Simulation summary

α-cristobalite SiO2(101) with 4.9 OCH3 per nm², reaction BuSH → SBu* + H* (by S-H scission, opening one of the surface's Si-O bonds; BuSH = butanethiol), 1.63 nm² cell, gas at 10 Pa | transition-state theory on optB88-vdW//r2SCAN+rVV10 (remark: r2SCAN+rVV10 missed its lab check on sticking probabilities; the product can fall back, so it assumes a further step that takes 1 s; with estimated vibrations) | log10 of the net rate per site in s⁻¹ at 150 °C, ignoring competing reactions -27.7 | log10 of the net rate per site in s⁻¹ at 250 °C, ignoring competing reactions -25.2 | log10 of the net rate per site in s⁻¹ at 350 °C, ignoring competing reactions -23.6 | log10 of the net rate per site in s⁻¹ at 450 °C, ignoring competing reactions -22.4
amorphous multicomponent oxide with In, Ga and Zn cations in a mole ratio of 2:1:1, O atom (bonded to 1 In and 2 Ga; 3.19 Å from the defect) at interstitial H (charge -1; as H on metal; nearest metals Zn at 1.6 Å, In at 1.8 Å, In at 3.2 Å, In at 3.4 Å and Ga at 3.5 Å) | HSE06 on r2SCAN geometries (remark: such values missed their lab check; a learned potential made the glass; usually not the lowest form at this charge; includes a lasting rearrangement of the glass) | ¹⁷O NMR quadrupolar coupling parameter C_Q 4.69 MHz
amorphous In-Ga-Zn oxide (In:Ga:Zn = 3:1:2), O atom (bonded to 1 In and 2 Zn; 3.65 Å from the defect) at an O vacancy holding one H (charge +1; as H on metal; the missing O was bonded to 1 In, 1 Ga and 2 Zn; nearest metals Ga at 1.7 Å, In at 2.2 Å, Zn at 2.9 Å, Zn at 3.0 Å and Zn at 3.0 Å) | LAK on r2SCAN geometries (remark: such values missed their lab check; a learned potential made the glass; includes a lasting rearrangement of the glass) | ¹⁷O NMR quadrupolar coupling parameter C_Q 2.23 MHz
the aqueous cleavage of the Ga-As bond of Ga(OH)2(H2O)-AsH2 (a cluster model of GaAs) by OH⁻, 1 further explicit water, etchant at 1 mol/L, an alternative to the lowest path found, hydrolysis | DLPNO-CCSD(T)/CBS//B3LYP-D4 plus ωB97M-V/SMD solvation (remark: this method missed its lab check; the metal has fewer neighbors than in many solids, so may react far more easily than its film; the metal may hold too few waters; with so few waters the separated reactants lie too high, so the etchant seems too reactive; ωB97M-V's barriers on metals are below measured ones) | activation free energy at 25 °C (largest rise from the reactants or any earlier minimum) 127.5 kJ mol⁻¹
Pca2₁ HfO<sub>2</sub> with 6.25% Ce on the cation sites, (111)-oriented film at -2% biaxial strain, single Hf<sub>30</sub>Ce<sub>2</sub>O<sub>64</sub> special quasirandom structure | LDA (remark: not checked against measurements) | direction-averaged clamped-strain static permittivity 21.5 | ε<sub>zz</sub>^S (static, z along the film normal) 22.8 | mean electronic dielectric constant 5.35 | static dielectric constant for E ∥ a (long axis), clamped cell 19.1 | static dielectric tensor component ε<sub>22</sub> at constant strain 23.3 | static dielectric constant parallel to the polarization axis c at constant strain 22.2
bare W(110), reaction HfCp(NMe2)3 → Hf(C5H5)(NMe2)2* + NMe2* (HfCp(NMe2)3 = (cyclopentadienyl)tris(dimethylamido)hafnium) at a full inhibitor layer of bis(dimethylamino)dimethylsilane (bound by SiMe2(NMe2)2 → SiC4H12N* + C2H6N*; 1.3 per nm²), 1.48 nm² cell, gas at 10 Pa | transition-state theory on r2SCAN+rVV10 (remark: not checked against measurements; an unconfirmed saddle; the inhibitors move aside, over an unknown barrier; with estimated vibrations) | log10 of the attempt frequency for reaction from the adsorbed state in s⁻¹ at 250 °C 8.2 | base-10 logarithm of the unimolecular rate constant from the adsorbed state in s⁻¹ at 250 °C -18.3
Ru4Al3B2 [P4/mmm], r2SCAN structure | r2SCAN with spin–orbit coupling + Boltzmann transport with a constant mean free path (remark: not checked against measurements) | [ρ(B) − ρ(0)]/ρ(0) (orbital, B ⊥ J, mean of three axes, Bλ = 100 T nm) 2.5 % | [ρ(B) − ρ(0)]/ρ(0) (orbital, B ⊥ J, mean of three axes, Bλ = 1000 T nm) 69 % | ordinary (orbital) longitudinal magnetoresistance averaged over three axes at a field–mean-free-path product of 100 T nm 0.37 % | ordinary (orbital) longitudinal magnetoresistance averaged over three axes at a field–mean-free-path product of 1000 T nm 6.0 %
RhAl [Pm-3m], suspended (110)-oriented film, 0.63 nm in thickness,, 3-atomic-layer slab, ordered F adsorption on the top side at a coverage of 8 × 10¹⁴ atoms/cm², conduction along [001] at 300 K | r²SCAN (remark: not checked against measurements) | ballistic conductance per unit width for a Fermi level shift of -0.2 eV 5.81 G₀/nm | ballistic conductance per unit width for a Fermi level shift of -0.1 eV 5.26 G₀/nm | ballistic conductance per unit width for a Fermi level shift of +0.1 eV 5.29 G₀/nm | ballistic conductance per unit width for a Fermi level shift of +0.2 eV 5.39 G₀/nm
gaseous Mo(CO)2(N2), name: dicarbonyl(dinitrogen)molybdenum | binary-encounter-Bethe (BEB) theory on Hartree-Fock orbitals with an ωB97M-V threshold (remark: not checked against measurements; Hartree-Fock's electronic state may differ from DFT's) | total electron-impact ionization cross section at 50 eV 13.3 Å² | total electron-impact ionization cross section at 70 eV 14.4 Å² | total electron-impact ionization cross section at 100 eV 14.3 Å² | total electron-impact ionization cross section at 200 eV 11.8 Å² | total electron-impact ionization cross section at 500 eV 7.20 Å² | total electron-impact ionization cross section at 1000 eV 4.44 Å²
tetragonal P42/nmc ZrO<sub>2</sub> with Y substituting 6.25% of the cation sites and charge-compensating vacancies on 1.56% of the O sites, fully relaxed, single Zr<sub>30</sub>Y<sub>2</sub>O<sub>63</sub> SQS | PBEsol | shortest edge length of the pseudo-cubic unit cell 5.084 angstrom | pseudocubic lattice parameter b<sub>pc</sub>, with a<sub>pc</sub> ≤ b<sub>pc</sub> ≤ c<sub>pc</sub> 5.090 angstrom | longest cell edge in the pseudocubic setting 5.158 angstrom
amorphous ternary oxide containing gallium and zinc in a mole ratio of 2 to 1, O atom (bonded to 3 Ga; 3.27 Å from the defect) at interstitial H (charge +1; as a hydroxyl; nearest metals Ga at 2.4 Å, Ga at 2.5 Å, Zn at 2.8 Å, Zn at 2.9 Å and Zn at 3.3 Å) | LAK on r2SCAN geometries (remark: such values missed their lab check; a learned potential made the glass; includes a lasting rearrangement of the glass) | ¹⁷O NMR quadrupolar coupling parameter C_Q 4.65 MHz
amorphous Al<sub>2</sub>O<sub>3</sub> with 7.2×10¹⁴ OH/cm², reaction MoCl5 → MoCl4* + Cl* at a full inhibitor layer of benzotriazole (bound by benzotriazole + OH* → C6H4N3* + H2O; 3.6 per nm²), less one molecule per cell,, 1.11 nm² periodic slab, gas held at 10 Pa | transition-state theory on optB88-vdW//r2SCAN+rVV10 (remark: not checked against measurements; a product has no bond to the surface, and might desorb; an unconfirmed saddle; one patch of a glass that a learned potential made; other bonds change too; the product can fall back, so it assumes a further step that takes 1 s; the slab has a lower form; with estimated vibrations) | log10 of the net rate per site in s⁻¹ at 250 °C, ignoring competing reactions 2.9 | log10 of the net rate per site in s⁻¹ at 400 °C, ignoring competing reactions 0.9 | log10 of the net rate per site in s⁻¹ at 550 °C, ignoring competing reactions -1.8
clean β-Si<sub>3</sub>N<sub>4</sub>(0001) surface, surface N atom (bonded to 2 Si, and to S of the adsorbate; 0.2 Å below the adsorbate-free surface's top heavy atom) beside reacted EtSH (split into C2H5S (on N and Si) and H (on Si)), coverage 0.67 × 10¹⁴ cm⁻² | HSE06 ΔSCF on r2SCAN+rVV10 geometries (remark: its lab check passed, but had no case like this; the surface is metastable, as it has a lower form; other products may be lower) | N 1s binding energy (referenced to the vacuum level of the adsorbate-free surface, calibrated to one measured line) 404.31 eV | ΔE<sub>B</sub>(N 1s) relative to the substrate line 1.65 eV
bare monoclinic HfO2(-111), ordered monolayer of the carboxylic acid C11H5F17O2 (R-COOH → RCOO* + H*, R = 1H,1H,2H,2H-perfluorodecyl, H* on a surface anion) | r2SCAN+rVV10 on rev-vdW-DF2 geometries (remark: this kind of calculation missed its lab check) | most favorable packing density by energy per molecule (2.29 or 3.44) 2.29 molecules/nm²
Al6Re [Cmcm], Al on Re's site | PBEsol + dilute-defect thermodynamics with r2SCAN vibrations (remark: not checked against measurements) | lg c<sub>d</sub> at thermal equilibrium, 400 °C, stoichiometric material, c<sub>d</sub> per lattice site -10.7 | log10 c<sub>eq</sub> (per lattice site) at 400 °C, Al-rich by 0.2 at.% -2.7 | log10 c<sub>eq</sub> (per lattice site) at 400 °C, Re-rich by 0.2 at.% -19.7
4H-SiC, silicon-site phosphorus, 4H phase, silicon k position, net charge +1 on the defect | PBEsol | P self-force constant along the softest principal axis 29.3 eV/Å² | on-site IFC of P (intermediate axis) 29.7 eV/Å² | maximum principal value of the onsite force-constant tensor Φ<sub>ii</sub> of the phosphorus atom 29.7 eV/Å²
AlN, nitrogen self-interstitial adjacent to a nitrogen self-interstitial, lowest-energy configuration for each charge state | DD-r2SCAN (remark: not checked against measurements) | relaxation volume at charge +2, Fermi level at the top of the valence band 18.2 Å^3 | charge-state +2 relaxation volume, Fermi level pinned to the conduction band edge 32.2 Å^3 | strain derivative of the defect formation energy, dE_f/dε, for biaxial tension in the (001) plane, q = +2, E<sub>F</sub> at the VBM -363 meV/% | dE_f/dε for uniaxial stress ∥ [100] (ε > 0 in tension, q = +2, E<sub>F</sub> = E<sub>VBM</sub>, min. over orientations) -187 meV/% | max. dE_f/dε over orientations (uniaxial stress ∥ [100], tensile ε > 0, q = +2, E<sub>F</sub> = E<sub>VBM</sub>) -14 meV/%
HCOO* on Ru(0001) at an EtCp precoverage of 1.9 nm⁻², simulation cell of 1.59 nm² in the surface plane | optB88-vdW//rev-vdW-DF2 (remark: the same calculation in rev-vdW-DF2 missed its lab check on clean surfaces) | ΔE<sub>form</sub> with H<sub>2</sub>O, CH<sub>4</sub> and H<sub>2</sub> gases as the energy reference 0.35 eV
Cu<sub>2</sub>O(100) with 5.6 bridging OH/nm² (model of native copper oxide), bis(ethylcyclopentadienyl)ruthenium adsorbed on a full inhibitor layer of butylphosphonic acid (bound by BuPO3H2 + OH* → PC4H10O3* + H2O; 5.6 per nm²), 1.43 nm² periodic slab, gas held at 10 Pa | transition-state theory on optB88-vdW//r2SCAN+rVV10 (remark: not checked against measurements; crowded by its periodic images; with estimated vibrations) | log10(equilibrium coverage) of the molecularly adsorbed species at 250 °C, as a fraction of sites and with reactions neglected -8.5
gaseous Zn(acac), name: (acetylacetonato)zinc | ωB97X-D3(BJ) | Zn–O interatomic distance (central atom to ligand) 1.979 angstrom | O–Zn–O valence angle 94 degrees
non-crystalline LaAlO<sub>3</sub>, reaction La-O + H2O → La-OH + H-O of one molecule with one La-O bond, at one 2.5 Å bond chosen for a low-lying TS, where the attacked La has 6 O neighbors and the leaving O has 1 Al and 3 La, at 91°, 111° and 141° to the bond | rev-vdW-DF2 on r2SCAN+rVV10 geometries (remark: the same calculation in r2SCAN+rVV10 missed its lab check on reaction energies; a learned potential made the glass; other bonds change too; the search is unsure in glasses with a metal; the attacked bond doesn't fully break) | Δ<sub>r</sub>E relative to the infinitely separated molecule and glass, negative if exoergic -1.11 eV
zinc-blende GaAs [F-43m], interstitial C, charge 0, spin 1, about Cs symmetry, nucleus: Ga with 4 As at 2.41 to 2.44 Å, 3.52 Å from the atom with the most spin, mean of 2 alike | r2SCAN on HSE06 geometries (remark: the isotropic part lacks core polarization; in a test radical the isotropic part was over 25% off the all-electron value) | ⁶⁹Ga isotropic hyperfine coupling 70.8 MHz | Ga-69 dipolar hyperfine constant A<sub>dip</sub> (A∥ = A<sub>iso</sub> + 2A_dip) 5.91 MHz
monoclinic ZrO2 [P21/c], C on O's site next to Si on Zr's site, charge +4, at a 3-fold site of O, C1 symmetry, local vibrational mode: the 3rd highest of 3 | r²SCAN (remark: its lab check passed, but had no case like this) | harmonic wavenumber ν̃ 867 cm-1 | harmonic LVM frequency (defect carbon as ¹³C instead of ¹²C) 862 cm-1 | ω<sub>harm</sub> (defect ²⁸Si → ³⁰Si) 862 cm-1
the gas-phase oxidative addition PtCl2(CO) + N2H4 → Pt(NH2)2Cl2(CO) | CCSD(T)//ωB97X-D3(BJ) (remark: the same calculation in ωB97M-V missed its lab check on activation energies; spin-contaminated; its basis overbinds saddles with such heavy atoms, so the barrier is probably too low) | H(TS) − H(separated reactants) at 298 K on the singlet (S = 0) surface 20.2 kJ mol⁻¹